Computed values

## HfZrSi2S2 (space group Imma)
B3LYP results
remark: doubtful: it includes the strain energy of another functional's geometry
enthalpy of mixing ΔH_mix from the P4/nmm end members ZrSiS and HfSiS: 3.294 meV per atom